Calculated properties

[r2SCAN] GaPd2SrGe (P4/nmm, tetragonal): computed band gap = 0.00 eV
[HSE06] Sr2TaWO6 (Fm-3m): computed band gap = 0.55 eV
[r2SCAN] Y3CoGa5 (P-62m): computed band gap = 0.00 eV
[HSE06] Nd3Si2S8I (C2/c, monoclinic) (remark: 4f levels left out): computed band gap = 3.51 eV
[HSE06] MgH6S4O16 (P2_1/c, monoclinic): computed band gap = 8.30 eV
[HSE06] NpSc2CuO8 (C2/m, monoclinic) (remark: Its Cu is formally divalent, but has no moment here. Opposed spins weren't tried, and may lie lower and have a far wider gap, so this state and its values may be false): computed band gap = 1.83 eV
[HSE06] ZnCdTe2 (Cm, monoclinic): computed band gap = 1.84 eV
[r2SCAN] GaTi4Si (P4/mcc, tetragonal): computed band gap = 0.00 eV